First-principles data

[r2SCAN meta-GGA] Pt₈Si₃S [P4/nmm]: crystallographic density D_x = 13.77 g cm⁻³, E_compound − E_competing phases = 165 meV per atom, cohesive energy E_c = 5.70 eV per atom, electronic DOS g(E_F) = 0.34 per eV per atom
[vdW-DF-cx] K₂La₂Se₃ [R3̄m]: crystallographic density D_x = 3.99 g cm⁻³, E_compound − E_competing phases = 35 meV per atom, electronic DOS g(E_F) = 0.41 per eV per atom
[r2SCAN meta-GGA] Ni₂₆IrPt₄AuGe₃₀BAs [Pm]: crystallographic density D_x = 9.32 g cm⁻³, E_compound − E_competing phases = 35 meV per atom, cohesive energy E_c = 4.63 eV per atom, electronic DOS g(E_F) = 0.28 per eV per atom
[r2SCAN+U] Bi4FeAl3O12 [R3c]: crystallographic density D_x = 8.39 g cm⁻³, E_compound − E_competing phases = 54 meV per atom
[r2SCAN meta-GGA] BiTi₃O₆ [P1̄]: crystallographic density D_x = 4.90 g cm⁻³, E_compound − E_competing phases = 79 meV per atom, cohesive energy E_c = 6.25 eV per atom, electronic DOS g(E_F) = 0.16 per eV per atom
[r2SCAN meta-GGA] Ca₂Mg₂As₂Se [R3̄m]: crystallographic density D_x = 3.51 g cm⁻³, E_compound − E_competing phases = 5 meV per atom, cohesive energy E_c = 3.74 eV per atom
[r2SCAN+rVV10] Fr₂O [P3̄m1]: crystallographic density D_x = 7.34 g cm⁻³, E_compound − E_competing phases = -177 meV per atom
[DFT (PBEsol)] K₂Mo₆Se₃S₃ [P3̄]: crystallographic density D_x = 5.40 g cm⁻³, E_compound − E_competing phases = 2 meV per atom
[DFT (PBEsol)] CaCdNb2O7 [Ima2]: crystallographic density D_x = 5.33 g cm⁻³, E_compound − E_competing phases = 15 meV per atom
[r2SCAN meta-GGA] HfRe [Pm3̄m]: crystallographic density D_x = 17.45 g cm⁻³, cohesive energy E_c = 7.29 eV per atom, electronic DOS g(E_F) = 0.66 per eV per atom
[r2SCAN meta-GGA] Cs₂Li₃WAs₃Se [P2₁/c]: crystallographic density D_x = 4.66 g cm⁻³, cohesive energy E_c = 3.32 eV per atom
[r2SCAN meta-GGA] Pr₃Nd₂Ge₃ [P6₃/mcm]: crystallographic density D_x = 6.67 g cm⁻³, E_compound − E_competing phases = 21 meV per atom, electronic DOS g(E_F) = 0.75 per eV per atom